{"compound": "hcp osmium(10-11)", "system": "t_film = 12.5 Å", "method": "DFT (PBEsol)", "density of states within about 0.2 eV of the Fermi energy [states/eV per atom]": 0.851}
{"compound": "hexagonal NbAl5(10-10)", "space_group": "P6322, no. 182", "system": "t_film = 4.3 Å", "method": "r2SCAN meta-GGA", "density of states within about 0.2 eV of the Fermi energy [states/eV per atom]": 0.719}
{"compound": "orthorhombic ordered WGe0.5Si1.5(0 1 0)", "space_group": "Amm2, no. 38", "system": "t_film = 4.6 Å", "method": "DFT (PBE)", "density of states within about 0.2 eV of the Fermi energy [states/eV per atom]": 0.865}
{"compound": "HfTaNbC3", "space_group": "Imm2", "system": "(010) surface, 6.7 Å film", "method": "DFT (PBEsol)", "density of states within about 0.2 eV of the Fermi energy [states/eV per atom]": 0.224}
{"compound": "AuCuSb2", "system": "slab cut parallel to the (10-10) plane, approx. thickness 11 Å, Pb instead of the outermost Sb", "method": "DFT (PBEsol)", "density of states within about 0.2 eV of the Fermi energy [states/eV per atom]": 0.312}
{"compound": "orthorhombic NbW2Mo(0 1 0)", "space_group": "Imm2, no. 44", "system": "t_film = 4.5 Å", "method": "DFT (PBE)", "density of states within about 0.2 eV of the Fermi energy [states/eV per atom]": 1.246}
{"compound": "orthorhombic HfTiN(0 1 0)", "space_group": "Cmmm, no. 65", "system": "t_film = 14.9 Å", "method": "DFT (PBEsol)", "density of states within about 0.2 eV of the Fermi energy [states/eV per atom]": 0.758}
{"compound": "orthorhombic ordered W0.6Mo0.4(0 1 0)", "space_group": "Fmmm, no. 69", "system": "t_film = 8.9 Å", "method": "DFT (PBEsol)", "density of states within about 0.2 eV of the Fermi energy [states/eV per atom]": 0.826}
{"compound": "monoclinic FeMoSi2(0 0 1)", "space_group": "P21, no. 4", "system": "t_film = 9.4 Å", "method": "DFT (PBE)", "density of states within about 0.2 eV of the Fermi energy [states/eV per atom]": 0.872, "degree of spin polarisation around E_F [%]": -18.57, "largest local magnetic moment (spin contribution) [μB]": 1.653}
{"compound": "orthorhombic PdNiSi2(0 1 0)", "space_group": "Pmc21, no. 26", "system": "t_film = 5.8 Å", "method": "DFT (PBEsol)", "density of states within about 0.2 eV of the Fermi energy [states/eV per atom]": 0.527}
{"compound": "W2MoGeSi5", "space_group": "Cm", "system": "(010) surface, 9.1 Å film", "method": "r2SCAN meta-GGA", "density of states within about 0.2 eV of the Fermi energy [states/eV per atom]": 0.467}
{"compound": "orthorhombic FeNiB2", "space_group": "Pmn21, no. 31", "method": "DFT (PBE)", "remark": "doubtful", "density of states within about 0.2 eV of the Fermi energy [states/eV per atom]": 0.380}
{"compound": "tetragonal Ti2PtZn(1 1 0)", "space_group": "P4mm, no. 99", "system": "t_film = 4.6 Å", "method": "DFT-LDA", "density of states within about 0.2 eV of the Fermi energy [states/eV per atom]": 1.065}
{"compound": "trigonal KNaGe7(11-20)", "space_group": "P3m1, no. 156", "system": "t_film = 6.3 Å", "method": "DFT (PBE)", "remark": "doubtful", "density of states within about 0.2 eV of the Fermi energy [states/eV per atom]": 0.172}
{"compound": "MnCoPtNi", "system": "slab cut parallel to the (110) plane, ca. 8 Å thick, in the ordered crystal's own setting, outermost Mn sites occupied by W", "method": "DFT (PBE)", "density of states within about 0.2 eV of the Fermi energy [states/eV per atom]": 1.133, "degree of spin polarisation around E_F [%]": -31.09, "largest local magnetic moment (spin contribution) [μB]": 2.777}
{"compound": "fcc copper(1 1 1)", "system": "t_film = 10.3 Å", "method": "DFT (PBE)", "density of states within about 0.2 eV of the Fermi energy [states/eV per atom]": 0.312}
{"compound": "RuIrSi2", "space_group": "P4/mmm", "system": "(110) surface, 14.8 Å film", "method": "DFT (PBEsol)", "density of states within about 0.2 eV of the Fermi energy [states/eV per atom]": 0.463}
{"compound": "tetragonal Zr2N(1 0 0)", "space_group": "P42/mnm, no. 136", "system": "t_film = 13.4 Å", "method": "r2SCAN meta-GGA", "density of states within about 0.2 eV of the Fermi energy [states/eV per atom]": 0.671}
{"compound": "orthorhombic TiGeSi(1 1 0)", "space_group": "F222, no. 22", "system": "t_film = 8.4 Å", "method": "DFT-LDA", "density of states within about 0.2 eV of the Fermi energy [states/eV per atom]": 0.577}
{"compound": "MoPt2-type VNi2(0 1 0)", "system": "t_film = 8.8 Å", "method": "optB86b-vdW", "density of states within about 0.2 eV of the Fermi energy [states/eV per atom]": 1.270}
{"compound": "orthorhombic FeCoB(1 1 0)", "space_group": "Fmmm, no. 69", "system": "t_film = 3.5 Å", "method": "DFT (PBEsol)", "density of states within about 0.2 eV of the Fermi energy [states/eV per atom]": 0.826, "degree of spin polarisation around E_F [%]": -46.47, "largest local magnetic moment (spin contribution) [μB]": 2.328}
{"compound": "orthorhombic Cu3Al", "space_group": "Pmmn, no. 59", "method": "DFT-LDA", "density of states within about 0.2 eV of the Fermi energy [states/eV per atom]": 0.335}
{"compound": "Cd2Al5", "space_group": "I4/mmm", "system": "(100) surface, 4.4 Å film", "method": "PW91", "remark": "doubtful", "density of states within about 0.2 eV of the Fermi energy [states/eV per atom]": 0.468}
{"compound": "Sr-122 (SrFe2As2)", "system": "slab cut parallel to the (101) plane, approx. thickness 8 Å, Bi instead of the outermost As", "method": "DFT-LDA", "density of states within about 0.2 eV of the Fermi energy [states/eV per atom]": 0.986, "degree of spin polarisation around E_F [%]": -14.37, "largest local magnetic moment (spin contribution) [μB]": 2.109}